Simulation summary

At the binary-encounter-Bethe (BEB) theory on Hartree-Fock orbitals with an ωB97M-V threshold level, gaseous SbHCl2 (name: dichlorohydridoantimony) (remark: not checked against measurements) shows a Maxwellian-averaged ionization rate coefficient at an electron temperature of 2 eV of 2.5e-16 m³/s, a Maxwellian-averaged ionization rate coefficient at an electron temperature of 3 eV of 2.2e-15 m³/s, a Maxwellian-averaged ionization rate coefficient at an electron temperature of 5 eV of 1.5e-14 m³/s and a Maxwellian-averaged ionization rate coefficient at an electron temperature of 10 eV of 8e-14 m³/s.
At the LC-ωPBE-D3(BJ)/SMD//B3LYP-D4 level, the Ga-P bond-breaking step in wet etching of GaP (modeled by the Ga(OH)<sub>2</sub>(H<sub>2</sub>O)-PH<sub>2</sub> cluster) by liquid water (no further explicit waters, etchant at 1 mol/L, hydrolysis) (remark: this method missed its lab check; includes the metal's uptake of water; the metal may hold too few waters) shows a Gibbs free energy of association of the separated reactants into the reactant complex at 25 °C of 6.2 kJ/mol, a Gibbs energy of the first transition state relative to the separated reactants (2 H transfers, 25 °C) of 74.0 kJ/mol, a G(intermediate) − G(separated reactants) at 25 °C (bond intact, no new metal-bound group other than water) of 5.8 kJ/mol and a ΔG of the product complex vs. separated reactants (25 °C) of 5.0 kJ/mol.
At the r²SCAN+rVV10 level, atomic O adsorbed on hydroxylated monoclinic HfO2(-111), with 2.3 terminal OH and 2.3 bridging OH per nm² (0.76 adsorbates per nm²) shows a sum of the net atomic Bader charges over the adsorbate of -0.62 e, a vacuum energy level shift on adsorption of 0.00 eV and a modulus of the adsorbate's Hirshfeld-projected spin magnetic moment of 0.00 μB.
According to r²SCAN on r²SCAN+rVV10 geometries, a C atom (in C9H24HfN3; bonded to 2 H, N and C; one of 3 alike) of the adsorbed product of the step Hf(NEtMe)4 → Hf(NEtMe)3* + NEtMe* on pristine TiN(100) (adsorbate coverage of 0.86 per nm²) (remark: the product may have lower forms; the hole is probably overscreened in this small cell) has a Q<sub>Bader</sub> of C (final state, incl. core-hole charge) of -0.75 e and a change in adsorbate Bader electron population from the ground state to the core-hole state (overestimates electron transfer) of 0.66.
At the B2GP-PLYP-D3(BJ)//ωB97X-D3(BJ) level, the gas-phase DI process e⁻ + RuI(CO)<sub>2</sub> → 2e⁻ + RuI(CO)⁺ + CO (remark: not checked against measurements) shows a 0 K thermochemical threshold energy of 10.45 eV.
At the HSE06 level, the P21/c monoclinic phase of HfO<sub>2</sub> with Ti dopants occupying 37.5% of cation sites (relaxed lattice parameters and positions (zero stress), one Hf<sub>20</sub>Ti<sub>12</sub>O<sub>64</sub> SQS, no configurational averaging) (remark: not checked against measurements) shows a one third of the trace of the optical dielectric tensor of 4.80.
According to rev-vdW-DF2, the reaction AlI3* + CuI* → AlI4* + Cu* on Al-terminated θ-CuAl2(001) (remark: this method missed its lab check; further bonds break past the saddle) has an energy barrier measured from the isolated adsorbed reactants of 0.92 eV.
According to r²SCAN+rVV10, zinc blende GaN with Ca on 8.33% of the cation sites and Si on 8.33% of the cation sites (stress-free, one quasi-random Ga40Ca4Si4N48 cell) (remark: the same calculation in HSE06 missed its lab check) has a calculated band-gap energy (counting any defect levels) of 1.79 eV.
At the G0W0 from r²SCAN + r²SCAN relaxation energies level, Cr replacing Al (CrAl) in sapphire (Al<sub>2</sub>O<sub>3</sub>) (remark: less sure for a partly filled d or f shell; an unsure finite-size correction; the carriers may be the host's own; a charge may not be stable; the host's gap may be too narrow; not converged with the cell's size; not checked against measurements) shows a triple donor level (3+/2+) above E<sub>v</sub> of 0.78 eV.
According to rev-vdW-DF2, atomic oxygen adsorbed as a layer on Pt(111) (A = 1.29 nm²) has a φ (coverage 0.8 nm⁻²) of 5.97 eV, a q<sub>Bader</sub> per adsorbate (average, 0.8 nm⁻²) of -0.70 e, a φ (coverage 2.3 nm⁻²) of 6.02 eV, a q<sub>Bader</sub> per adsorbate (average, 2.3 nm⁻²) of -0.69 e, a φ (coverage 4.7 nm⁻²) of 6.14 eV and a q<sub>Bader</sub> per adsorbate (average, 4.7 nm⁻²) of -0.69 e.
According to HSE06 ΔSCF on r²SCAN geometries, a Zn atom (with a share of the trapped electrons; neighbours O at 1.96, 2.00 and 2.08 Å; nearest metal Zn at 2.58 Å; 5.12 Å from the defect) at interstitial H (charge -1; as a hydroxyl; nearest metals Zn at 2.5 Å, In at 2.5 Å, Zn at 2.6 Å, Zn at 2.6 Å and In at 2.7 Å) in amorphous In-Ga-Zn-O (In:Ga:Zn = 1:1:4) (remark: not checked against measurements; a learned potential made the glass; it may ionize in a larger cell; metals trap two of the electrons, and in HSE06 such forms are almost never as stable as charge +1; includes a lasting rearrangement of the glass; without the cell's charged background, about 0.2 eV higher per unit of positive charge) has a Zn 2p core-level shift (CLS) from the mean Zn binding energy in the pristine film of -0.37 eV.
At the optB88-vdW//r²SCAN+rVV10 level, the reaction O-H* + APTES → O-Si(OEt)2(C3H8N)* + EtOH (APTES = (3-aminopropyl)triethoxysilane) on amorphous SiO<sub>2</sub> with 4.1×10¹⁴ OH/cm² (supercell area of 1.45 nm²) (remark: r2SCAN+rVV10 missed its lab check on barriers; a lower path may exist; one patch of a glass that a learned potential made; the slab has a lower form) shows a reaction barrier from the adsorbed state of 1.20 eV and a TS energy relative to separated reactants of -0.83 eV.
At the PBEsol + Boltzmann transport with a constant mean free path level, C15 LaOs2 (space group Fd-3m) (r2SCAN structure) (remark: not checked against measurements) shows a transverse orbital magnetoresistance Δρ/ρ at Bλ = 100 T nm (averaged over three axes) of 1.9 %, a transverse orbital magnetoresistance Δρ/ρ at Bλ = 1000 T nm (averaged over three axes) of 31 %, a longitudinal orbital magnetoresistance Δρ/ρ at Bℓ = 100 T nm, averaged over three axes of 1.3 % and a longitudinal orbital magnetoresistance Δρ/ρ at Bℓ = 1000 T nm, averaged over three axes of 30 %.
According to rev-vdW-DF2, bond scission in CH<sub>3</sub>CHCH* yielding CH<sub>3</sub>CCH* + H* on hexagonal MoSi<sub>2</sub>(10-11) terminated by Si atoms (remark: not checked against measurements) has a reaction energy with each species adsorbed separately of -0.20 eV.
At the LAK on r²SCAN geometries level, an In atom (bonded to 5 O at 2.05 to 2.26 Å) in amorphous In-Zn oxide (In:Zn = 5:1) (defect-free, quenched sample 2) (remark: such values missed their lab check, which had only other elements; a learned potential made the glass) shows a C_Q (e²qQ/h) of ¹¹⁵In of -155 MHz.
According to ωB97X-D3(BJ), the product complex for the gas-phase silylation reaction WOF<sub>4</sub> + SiH<sub>4</sub> → WO(SiH<sub>3</sub>)F<sub>3</sub> + HF (spin-zero state) has an entropy change from the isolated reactants at 298 K and 1 bar of -107.5 J/(mol K) and a Hirshfeld fragment charge (first reactant) of -0.22 e.
According to r²SCAN+rVV10, GaMe adsorbed on bare Cu(111) (associative (non-dissociative) adsorption at 1.14 nm⁻²) (remark: this method missed its lab check) has an energy of adsorption, negative when adsorption is favorable of -2.80 eV.
At the RPBE//rev-vdW-DF2 level, the reaction SiClF3* → SiClF2* + F* on Si-terminated Mo3Si(110) shows a transition-state energy referenced to the vapor-phase reactant of 1.20 eV.
According to r²SCAN ΔSCF, Zn replacing Ti (ZnTi) in tetragonal SrTiO<sub>3</sub> (charge -2, atom: Ti with 6 O at 1.83 to 2.03 Å, 3.9 Å from the defect) (remark: such values missed their lab check, which had only other elements) has a Ti 2p XPS chemical shift relative to the defect-free host of -0.22 eV, a Ti 2p BE shift due to initial-state effects, relative to the perfect lattice of -0.30 eV and a final-state contribution to the Ti 2p core-level shift relative to the perfect crystal of 0.08 eV.
At the r2SCAN level, Si replacing Ti (SiTi) in anatase TiO<sub>2</sub> (space group I4<sub>1</sub>/amd) (remark: this charge state isn't settled) shows a shortest Si–O separation, defect charge +4 of 1.64 angstrom, an off-center distance of the Si dopant, charge state +4 of 0.54 angstrom, a shortest Si–O separation, defect charge +3 of 1.63 angstrom, an off-center distance of the Si dopant, charge state +3 of 0.54 angstrom, a shortest Si–O separation, defect charge 0 of 1.78 angstrom and an off-center distance of the Si dopant, charge state 0 of 0.00 angstrom.
According to r²SCAN+rVV10, a free-standing (110) slab of monoclinic (P21/c) Hf<sub>0.5</sub>Zr<sub>0.5</sub>O<sub>2</sub> with 8 cation layers (clean (1×2) slab, Hf planes alternating with Zr planes) (remark: not checked against measurements) has an interlayer spacing between cation layers 1 and 2 (numbered from the surface with the higher vacuum level) of 1.258 angstrom, an interlayer spacing between cation layers 2 and 3 (numbered from the surface with the higher vacuum level) of 2.268 angstrom, an interlayer spacing between cation layers 3 and 4 (numbered from the surface with the higher vacuum level) of 1.432 angstrom, an interlayer spacing between cation layers 4 and 5 (numbered from the surface with the higher vacuum level) of 2.176 angstrom, an interlayer spacing between cation layers 5 and 6 (numbered from the surface with the higher vacuum level) of 1.431 angstrom and an interlayer spacing between cation layers 6 and 7 (numbered from the surface with the higher vacuum level) of 2.265 angstrom.
According to scalar-relativistic Hartree-Fock, a free pair of neutral titanium and lanthanum atoms (lowest potential curve found, separated-atom asymptote set to zero) (remark: not checked against measurements) has a V(r = 2.2 Å) of 2.465 eV.
According to LAK on r²SCAN geometries, an O atom (bonded to 3 In and 1 Ga; 3.35 Å from the defect) at an O vacancy holding two H (charge +2; as one H on metal and a hydroxyl; the missing O was bonded to 3 In and 1 Ga; nearest metals In at 2.1 Å, In at 2.2 Å, Ga at 2.3 Å, In at 2.4 Å and Ga at 3.4 Å) in amorphous InGaZnO<sub>4</sub> (a-InGaZnO<sub>4</sub>) (remark: such values missed their lab check; a learned potential made the glass) has a ¹⁷O NMR quadrupolar coupling parameter C_Q of -2.03 MHz.
At the rev-vdW-DF2 level, the SiI<sub>3</sub>CH<sub>2</sub>CHCH<sub>2</sub>* → SiI<sub>2</sub>CH<sub>2</sub>CHCH<sub>2</sub>* + I* step on the Si-terminated RhSi(011) slab (MnP prototype, axes b < a < c) shows a breaking Si-I bond distance at the TS of 3.22 angstrom, a modulus of the imaginary harmonic frequency of the transition structure on a rigid slab of 11 cm-1, a net Bader charge of the adsorbate at the transition state of -1.00 e and a zero-point energy contribution to the forward activation barrier of -0.04 eV.
At the r²SCAN+rVV10 level, a rutile cell of 16 TiO<sub>2</sub> formula units with 2 Ti replaced with Al and 1 O atom removed (most stable candidate in the search, +2% biaxially strained (100) layer with P1 symmetry, rutile prototype axes) (remark: not checked against measurements; the rutile cell can't hold a distortion that may lower it) shows a lattice constant a of 4.467 angstrom, a unit-cell edge length b of 4.660 angstrom, a lattice constant c of 3.000 angstrom, a volume per f.u. of 31.21 Å^3 and a maximum absolute deviation of the lattice angles α, β, γ from 90° of 1.1 degrees.
According to DD-PBE0 on HSE06 geometries, a Ge–vacancy defect pair (GeGa–VGa) in wurtzite GaN (charge -1, spin 1/2, about Cs symmetry, nucleus: Ge with 4 N at 1.79 to 1.91 Å, part of the defect, 5.12 Å from the atom with the most spin) (remark: the isotropic part lacks core polarization) has an isotropic ⁷³Ge hyperfine constant of 0.14 MHz and an anisotropic ⁷³Ge hyperfine coupling constant b (A∥ = a + 2b) of -0.03 MHz.
According to r²SCAN-D4//ωB97X-D3(BJ), the gas-phase ion-pair formation e⁻ + In(O)Me → InO⁻ + CH3⁺ + e⁻ (remark: not checked against measurements) has a 0 K thermochemical threshold energy of 10.06 eV.
According to r²SCAN-D4//ωB97X-D3(BJ), the gas-phase dissociative ionization e⁻ + Te(vinyl)Cl → Te(vinyl) + Cl⁺ + 2 e⁻ (remark: not checked against measurements) has a 0 K thermochemical threshold energy of 15.63 eV.
According to PBEsol + Landauer transport, substitutional P on the Al site at the Σ5(310)[001] symmetric tilt grain boundary of CsCl-type NiAl (GB solute coverage = 1.29 atoms nm⁻²) (remark: the same calculation in r2SCAN missed its lab check on pure metals' clean boundaries; may not be converged) has a segregation-induced change in GB specific resistance of 0.129 fΩ m², a specific resistance (resistance × area) of 0.685 fΩ m², a mean electron reflectance of 40.8 % and a Landauer conductance per unit cross-sectional area of 0.5957 ×10¹⁵ S/m².
At the RPBE level, B in an interstitial position (B<sub>i</sub>) in Co (space group P6<sub>3</sub>/mmc) (FM, lowest-energy site, B coordinated by 6 Co) shows a d<sub>min</sub>(B-Co) of 1.91 angstrom and a distance from B to the nearest ideal Co lattice site of 1.77 angstrom.
At the harmonic transition-state theory on rev-vdW-DF2 level, the reaction AlH3(N(CH3)3)* → AlH2(N(CH3)3)* + H* on Mo(110) precovered with 5.3 Br per nm² (1.12 nm² cell) (remark: this method missed its lab check on clean surfaces' barriers; the layer rearranges into a higher form than its reference, and a lower one may exist; may be too fast, as any rise to the separated fragments isn't counted) shows a log10 of the unblocked reaction probability per gas-surface encounter at 300 °C (no blocking by the layer) of 0.0.
At the transition-state theory on optB88-vdW//r²SCAN+rVV10 (no better than guessing on published processes) level, the initial uptake of MoOCl4 with no inhibitor on bare Ir(111) vs. a-SiO<sub>2</sub> (4.1 OH/nm²) (precursor pressure of 10 Pa) (remark: r2SCAN+rVV10 missed its lab check on sticking probabilities; first steps on ideal surfaces, not a film's selectivity; one patch of a glass that a learned potential made; the slab has a lower form; this approach missed its lab check on selectivity; uptake on Ir(111) may be too high) shows a log10 of the uptake selectivity for Ir(111) over SiO<sub>2</sub> (ratio of rates) at 250 °C of 1.1, a log10 of the uptake selectivity for Ir(111) over SiO<sub>2</sub> (ratio of rates) at 400 °C of 1.9 and a log10 of the uptake selectivity for Ir(111) over SiO<sub>2</sub> (ratio of rates) at 550 °C of 1.5.